Calculated properties

We ran DFT (LDA) on trigonal Ga2InN3 (space group P-3m1, trigonal) (remark: doubtful: the gap is so narrow that the bands may be inverted) and found that its hole conductivity effective mass (directional harmonic mean) is 0.596 mₑ.